Calculated properties

r²SCAN predicts that the (111) Ir6 Mo1 Ti1 surface [Fm-3m] has a γ_surf of 2.74 J/m^2.
GGA-PBEsol gives the (130) Cd1 S2 Y4 surface [Cmcm] a γ_surf of 0.92 J/m^2.
r²SCAN predicts that the (110) Al2 Mg1 N4 Si1 surface [I-42m] has a γ_surf of 2.37 J/m^2.
r²SCAN+rVV10 predicts that the (110) η-Ti4Zn2N surface has a γ_surf of 2.36 J/m^2.
r²SCAN+D4 gives the (10-13) surface of BiZr4Te3 [P-6m2] a γ_surf of 1.17 J/m^2.
r²SCAN gives the (100) Bi7 Co1 Ni8 Y8 surface [F-43m] a γ_surf of 1.08 J/m^2.
r²SCAN predicts that the (110) Ag16 B8 In7 S32 Sb1 surface [I-4] has a γ_surf of 0.28 J/m^2.
r²SCAN+U+rVV10 predicts that the (11-2) O9 Ti2 V4 surface [C2/c] has a γ_surf of 1.87 J/m^2.
r²SCAN predicts that the (101) surface of Hf3As [C2/c] has a γ_surf of 1.95 J/m^2.
RPBE predicts that the (112) CuAl2-type Fe2B surface has a γ_surf of 2.36 J/m^2.
r²SCAN+rVV10 predicts that the (101) Ra3 Sb4 surface [Fdd2] has a γ_surf of 0.49 J/m^2.
r²SCAN+rVV10 predicts that the (331) C15 CaPt2 surface [Fd-3m] has a γ_surf of 1.70 J/m^2.
r²SCAN predicts that the (0001) Ag3 Sr7 surface [P6_3mc] has a γ_surf of 0.49 J/m^2.
r²SCAN gives the (001) Ag1 Mg4 Sr1 surface [Cmcm] a γ_surf of 0.69 J/m^2.
r²SCAN+rVV10 gives the (110) surface of defect chalcopyrite HgIn2Te4 [I-4] (remark: may be polar) a γ_surf of 0.48 J/m^2.
r²SCAN predicts that the (113) Pt5 Si1 Sn1 surface [P4/mmm] has a γ_surf of 1.68 J/m^2.